compound  space group  system  method  remark  result  experiment
ZrTi2Ni3Si3  P3m1, no. 156  -  PET-OMat-S (machine-learned potential)  -  Voigt–Reuss–Hill shear modulus 90.20 GPa; Hill Young's modulus E_H 227.6 GPa; elastic stiffness constant C11 282.5 GPa; elastic stiffness constant C12 98.10 GPa; elastic stiffness constant C13 101.4 GPa; elastic stiffness constant C33 266.7 GPa  -
SrHfV2O8  P-3m1, no. 164  -  PBEsol  -  Voigt–Reuss–Hill shear modulus 26.79 GPa; Hill Young's modulus E_H 71.88 GPa; elastic stiffness constant C11 136.8 GPa; elastic stiffness constant C12 71.70 GPa; elastic stiffness constant C13 41.62 GPa  -
Ga2S2Te  I4_1md, no. 109  biaxial ε_∥ = +1.5%, (110) plane  r2SCAN  -  V/N 27 A^3/atom  -
PdSi2  Pnnm, no. 58  -  HSE06  -  calculated VBM–CBM gap 0.0 eV  -
scandium monotelluride (ScTe)  P-6m2, no. 187  -  HSE06  -  density of states N(E) averaged over approximately E_F ± 0.2 eV 1.030 states/eV per atom; ⟨v_F⟩ 3.442 10⁵ m/s  -
Mg2LaCu2  I4/mmm, no. 139  lattice fixed to that of Mg2LaPt2  PBEsol  -  resistivity ρ at 300 K 15 μΩ cm  -
La2Pt2Hg  Immm, no. 71  -  WC  -  calculated VBM–CBM gap 0.0 eV  -
15R-silicon carbide  R3m, no. 160  under 5 GPa pressure  r2SCAN  -  unit cell dimension a 3.057 angstrom; unit cell dimension c 37.51 angstrom; mass per unit volume 3.291 g/cm3; mean nearest-neighbour (NN) spacing 1.872 angstrom; shortest bond length from Si to its first coordination sphere 1.870 angstrom; maximum first-shell Si–neighbour separation r_max 1.881 angstrom  SiC (15R, R3m) at ambient pressure: a = 3.08, c = 37.82 Å, density 3.21 g/cm³
rutile tin dioxide  P4_2/mnm, no. 136  ε = +1.6% along [110], all other strain components zero  AM05  -  lowest optical phonon frequency at Γ (imaginary shown as negative) 119.8 cm-1  -
Mg2Rh3In  Cmmm, no. 65  -  PBEsol  -  density of states N(E) averaged over approximately E_F ± 0.2 eV 0.405 states/eV per atom  -
zirconium ditelluride (ZrTe2)  R-3m, no. 166  under 1.5 GPa pressure  r²SCAN+D3(BJ)  -  volume strain ε_V -5.095 %  -
Sc2CuAl  P4/mmm  -  r2SCAN  doubtful  lowest optical phonon frequency at Γ (imaginary shown as negative) 128.5 cm-1  -
TlGeI3  R-3, no. 148  lattice fixed to that of TlSnI3  PBEsol  -  lowest optical phonon frequency at Γ (imaginary shown as negative) 19.50 cm-1  -
SrMgPd2Zn  I-4m2, no. 119  -  SCAN+rVV10  -  density of states N(E) averaged over approximately E_F ± 0.2 eV 0.349 states/eV per atom  -
LaYInZn  F-43m, no. 216  -  PET-OMat-S (machine-learned potential)  -  incompressibility 51 GPa  -
Cu2Ag5  C2/m, no. 12  lattice fixed to that of Pt2Ag5  PBEsol  without LO-TO splitting  ω_max(Γ) 164 cm-1  -
Cs3RbNi2O4  Amm2  -  PBEsol+U  doubtful: it includes the strain energy of another functional's geometry  mixing energy relative to Cs2NiO2 and Rb2NiO2 in the I4/mmm structure 5.534 meV/atom  -
In3GaP3Sb  R3m, no. 160  -  PBEsol  -  elastic stiffness constant C44 27.52 GPa; Poisson's ratio ν_H in the Hill approximation 0.284; empirical Vickers hardness estimate 4.731 GPa; polycrystalline longitudinal elastic wave velocity v_l 4.559 km s⁻¹; v_t (polycrystal) 2.505 km s⁻¹; θ_D from elastic constants 280.1 K  -
PdNb2S4Se2  C2/m, no. 12  [010] axis strained uniaxially by +0.5%  HSE06+D3(BJ)  -  V/N 19 A^3/atom  -
Cs4Cu4Te3Se  Cm  -3% uniaxial strain along [100]  r2SCAN  -  V/N 41 A^3/atom  -
NaScTe2  P-3m1, no. 164  -  MS2  -  calculated E_g (direct) 1.599 eV  -
TiGaN2  R3m, no. 160  -  MS1  -  density of states N(E) averaged over approximately E_F ± 0.2 eV 0.281 states/eV per atom  -
HfPt2SSe5  P3m1, no. 156  -  rVV10  -  density of states N(E) averaged over approximately E_F ± 0.2 eV 0.077 states/eV per atom; Voigt–Reuss–Hill shear modulus 27.36 GPa; Hill Young's modulus E_H 68.01 GPa; elastic stiffness constant C11 139.0 GPa; elastic stiffness constant C12 39.16 GPa; elastic stiffness constant C13 22.83 GPa  -
Y4GeO8  C2/m, no. 12  -  r²SCANh  -  calculated E_g (direct) 4.500 eV  -